Simulation summary

Au2 Ga3 (P6$_3$/mmc) / r2SCAN meta-GGA / net magnetization 0.00 μB/atom
YHf2TaN4 (P63/mmc) / r2SCAN meta-GGA / net magnetization 0.00 μB/atom